Q: What does DFT-r2SCAN give for Nb5Mo4 (space group I4/mmm) (remark: 62% if the elements aren't told apart)?
A: The share of the equilibrium shape on its main form of face is 36 %.